DFT results

Compound; Space group; System; Method; Remark; Result
Pb4Zn3Te7; R3m, No. 160; -; PET-OMat-S (machine-learned potential); -; lowest optical phonon at the zone centre (negative if imaginary) -32.93 cm⁻¹
FePt4PdAs; P4/mmm, No. 123; -; SevenNet-0 (machine-learned potential); -; "elastic constant C44 57.28 GPa; highest zone-centre vibration of the computed cell 208.6 cm⁻¹; Poisson's ratio (Hill average) 0.361; longitudinal speed of sound in a polycrystal 4.095 km/s; transverse speed of sound in a polycrystal 1.910 km/s; elastic Debye temperature 255.1 K"
RuBi2; Fm-3m, No. 225; -; LDA (VWN); doubtful: it includes the strain energy of another functional's geometry; energy relative to the C2/m structure 84.12 meV/atom
Ca3Mg2Ge4; C2/m; -; MS-B86bl; doubtful: it includes the strain energy of another functional's geometry; energy of formation -0.5 eV per atom
TaW2SnS8; P3m1, No. 156; +1% uniaxial strain parallel to [11-20]; rev-vdW-DF2; -; volume 19 Å³ per atom
CaMg5GaSn; C2/c; -; DFT-PBEsol; -; "density of states within about 0.4 eV of the Fermi level 0.370 states/eV per atom; shear modulus (Hill average) 23.10 GPa; Young's modulus (Hill average) 58.26 GPa; Poisson's ratio (Hill average) 0.261; longitudinal speed of sound in a polycrystal 4.861 km/s; transverse speed of sound in a polycrystal 2.764 km/s"
CaIn2SiO6; Cc; at 4 GPa; DFT-PBEsol; -; volume 12 Å³ per atom
CsIF6; R-3m, No. 166; -; DFT-HSE06; doubtful: two programs disagree under PBEsol; "computed smallest direct gap 5.348 eV; median energy of the optical transitions 10.28 eV"
AsCl3; R-3, No. 148; pressure: 8 GPa; r²SCAN+D3(BJ); -; lowest optical phonon at the zone centre (negative if imaginary) 94.46 cm⁻¹
CuGa2S4; P-3m1, No. 164; -; rVV10; -; volume 20 Å³ per atom
FePdNi; I4mm, No. 107; -; AM05+SOC; -; computed band gap 0.0 eV
Mn3Si2; R-3m, No. 166; -; SevenNet-l3i5 (machine-learned potential); -; lowest optical phonon at the zone centre (negative if imaginary) 67.12 cm⁻¹
YPd4Cu2Si; R-3m, No. 166; +0.75% (0001) biaxial strain; DFT-r2SCAN; -; "lattice constant a 4.410 Å; lattice constant c 21.82 Å; density 9.077 g/cm³; mean distance to the nearest neighbour 2.531 Å; shortest distance from Si to its first shell of neighbours 2.316 Å; longest distance from Si to its first shell of neighbours 2.642 Å"
NbMoN2; P-3m1; -; PET-OMat-S (machine-learned potential); -; "elastic constant C44 241.6 GPa; Poisson's ratio (Hill average) 0.249; longitudinal speed of sound in a polycrystal 8.223 km/s; transverse speed of sound in a polycrystal 4.754 km/s; elastic Debye temperature 716.0 K"
Sn3Br4I2; P-3m1, No. 164; -1% (0001) biaxial strain; r²SCAN+rVV10; -; mean electron mass 0.51 electron masses
cubic antiperovskite Sr3SiO; Pm-3m, No. 221; -; SCAN; -; energy of formation -1.5 eV per atom